formula; symmetry; system; functional; remark; result
SiGe (space group F-43m) doped with N to 1.5×10²¹ cm⁻³ (6.25% substitution of Si); -; ordered alloy, neutral dopants in a periodic supercell, undoped r2SCAN lattice parameters, without SOC; HSE06 on r2SCAN geometries; not checked against measurements; computed band gap of the pristine host 1.091 eV
substitutional B on one Si site 1.4 Å below the Si-terminated NiSi₂(111) surface; -; -; rev-vdW-DF2; -; "vertical offset of B above the highest atoms of the clean substrate -0.76 angstrom; displacement Δr of B from its nominal lattice site 0.68 angstrom; nearest-neighbor B–Ni distance 2.15 angstrom; nearest-neighbor B–Si distance 2.31 angstrom; net Bader charge of B -0.27 e; maximum host-atom displacement 0.11 angstrom"
(101) surface of α-cristobalite SiO₂ with a single-silanol density of 4.9 nm⁻²; -; "Cl atom (in Cl3HMoO; bonded to Mo; one of 3 alike) of the adsorbed product of the step O-MoCl4* + H2O → O-MoCl3(OH)* + HCl (earlier: MoCl5 binds at O-H and loses Cl as HCl), areal coverage of 0.61 per square nanometer"; HSE06 ΔSCF on r2SCAN+rVV10 geometries; "its lab check passed, but had no case like this; the product may have lower forms"; Cl 2p3/2 core-level binding energy (CLBE, from the surface's pre-adsorption vacuum level, aligned to one measured peak) 204.69 eV
N₂O adsorbed at the hydroxylated (111) facet of bixbyite-structured In₂O₃ bearing 3.4 bridging OH groups per nm²; -; 0.56 intact molecules per nm²; r2SCAN+rVV10; -; "shortest bond length between an O atom of the adsorbate and an In atom of the surface 2.74 angstrom; largest-magnitude change in N-N bond length on adsorption (signed) -0.004 angstrom; largest change in N-O bond length on adsorption 0.003 angstrom"
rock-salt TiN; Fm-3m; Co on Ti's site; RPBE; not checked against measurements; principal value of the isotropic elastic dipole tensor, P (positive = expansive) -1.1 eV
indium zinc oxide (amorphous, 2 In per 1 Zn); -; "O atom (bonded to 3 In and 1 Zn; 3.24 Å from the defect) at an O vacancy (charge 0; the missing O was bonded to 3 In; nearest metals In at 1.6 Å, In at 2.0 Å, In at 2.3 Å, In at 3.6 Å and In at 3.6 Å)"; HSE06 on r2SCAN geometries; "such values missed their lab check; a learned potential made the glass; it may ionize in a larger cell"; ¹⁷O quadrupole coupling constant (C_Q) -3.00 MHz
T-phase (P42/nmc) HfO₂ (001) film with 2 layers of metal ions and vacuum on both sides; -; pristine surface, fixed symmetry, indexed using lattice parameters 3.6, 3.6 and 5.2 Å; r2SCAN+rVV10; "not checked against measurements; keeps its phase only while its symmetry is held"; "surface energy per unit area (mean of both faces) 1.63 J m⁻²; relative energy with the bulk monoclinic (P21/c) phase set to zero 1423.4 meV per cation; E_rel with respect to the lowest minimum located for this film 9 meV per cation; absolute electrostatic potential energy difference between the vacuum regions on either side of the slab 0.00 eV"
[Cu(CN)₄]3- in aqueous media; -; "tetrahedral, singlet, ligand bound by 4 C; ligand, in any protonation state: cyanide"; ωB97M-V/SMD//B3LYP-D4 with no outer waters; -; "lowest Wiberg bond order from Cu to the ligand's C 0.25; highest Wiberg bond order from Cu to the ligand's C 0.26"